Computed values

Compound  Case  Method  Mean bond length from Cu to HS [Å]  Mean bond length from Cu to water [Å]  Number of hydrogen bonds donated to the outer waters  Number of hydrogen bonds accepted from the outer waters
[Cu(HS)(H₂O)₄]⁺ cation in water  square pyramidal, doublet; ligand, in any protonation state: sulfide  B3LYP-D4/C-PCM with 12 explicit outer waters  2.333  2.115  8  2